Calculated properties

| Crystal | Symmetry | System | Functional | Remark | Ionization energy [eV] |
|---|---|---|---|---|---|
| MgCdSSe | Pmn21 | (100) surface, 4.2 Å film | HSEsol | - | 6.9 |
| orthorhombic Cu2S2SeSi (010) surface | Imm2 | 5.5-Å-thick slab | HSE | - | 5.5 |
| tetragonal HgMg2Se4Zn (100) surface | I-42m | 11.9-Å-thick slab | GGA-PBEsol | - | 5.7 |
| orthorhombic ordered Hg0.5Zn0.5Se (100) surface | Pna2_1 | 7.2-Å-thick slab | GGA-PBEsol | - | 5.5 |
| ilmenite-type ZnSnO3 | R-3 | (11-20) surface, 8.0 Å film | r²SCAN | - | 7.2 |
| trigonal BaO6RuV (11-20) surface | P312 | 5.1-Å-thick slab | r²SCAN+D3(BJ)-ATM | not the ground state | 5.8 |
| orthorhombic HgP2 (100) surface | Pna2_1 | 4.9-Å-thick slab | GAM | - | 4.8 |
| trigonal Br6CdSbTl (11-20) surface | P312 | 7.1-Å-thick slab | HISS | - | 7.8 |
| MgBiS2Br | - | (100) film, about 13 Å thick (on the ordered crystal's own axes), with Sb for the outermost Bi | GGA-PBEsol | - | 5.7 |
| MgTeMoO6 | P21212 | sheet, 1 layer | optB88-vdW | - | 8.2 |
| monoclinic BiCuO2 (010) surface | C2/m | 5.4-Å-thick slab | AM05 | - | 4.3 |
| BaPdCl4 | Pbcn | (010) surface, 6.2 Å film | HSE | - | 7.0 |
| trigonal MgN2Zn2 (11-20) surface | P-3m1 | 8.3-Å-thick slab | HSE | - | 5.1 |
| monoclinic Mg3SSe2 (010) surface | Cc | 12.4-Å-thick slab | N12-SX | - | 6.7 |
| tetragonal Mg2N2Zn (110) surface | I4/mmm | 8.8-Å-thick slab | rev-vdW-DF2 | - | 4.6 |
| trigonal As2BGa (11-20) surface | P3m1 | 11.0-Å-thick slab | GGA-PBEsol | - | 4.5 |
| tetragonal BC2LaY (100) surface | I4mm | 7.5-Å-thick slab | HSE | - | 3.8 |
| Bi3SbS6 | Cmc21 | (110) surface, 8.5 Å film | HSE | - | 5.7 |
| monoclinic Ba3MoO6 (010) surface | C2/m | 6.0-Å-thick slab | r²SCAN+D3(BJ) | - | 4.3 |
| CdMgTe3Zn | - | slab model of the (010) surface, slab thickness of about 9 Å, indexed in the ordered cell, Te atoms nearest the surface replaced with Se | r²SCAN | - | 5.9 |
| orthorhombic Cd2HgSe2Te (010) surface | Imm2 | 11.1-Å-thick slab | r²SCAN | - | 5.5 |
| Ga2AlBAs4 | Cm | (010) surface, 7.7 Å film | r²SCAN+rVV10 | - | 5.3 |
| trigonal BaCu2Se2 (11-20) surface | P-3m1 | 8.3-Å-thick slab | HSE | - | 4.0 |
| tetragonal MgSnN2 (magnesium tin nitride) | I-42d | (110) face, 8.5-Å-thick slab | GGA-PBEsol | - | 5.2 |
| trigonal CdHgMg2Te4 (11-20) surface | P3m1 | 9.2-Å-thick slab | GGA-PBEsol | - | 5.5 |
| CsCuAs | C2/m | (010) surface, 6.2 Å film | r²SCAN+SOC | - | 3.1 |
| Ga2AlB2As5 | Cm | (010) surface, 3.7 Å film | r²SCAN | - | 5.7 |
| monoclinic PbTe4Y2 (001) surface | C2/m | 6.8-Å-thick slab | HSE12+SOC | - | 5.9 |
| monoclinic Ba3WO6 (tribarium tungstate) | C2/m | (010) face, 12.1-Å-thick slab | GGA-PBEsol | - | 4.8 |
| rock-salt sodium hydride (001) surface | - | 11.9-Å-thick slab | r²SCAN+D3(BJ) | - | 4.4 |
| tetragonal SrTe2 (100) surface | I4/mcm | 3.5-Å-thick slab | N12-SX | - | 4.8 |
| monoclinic Ba4Bi2S (001) surface | C2/m | 8.4-Å-thick slab | HSE | - | 3.1 |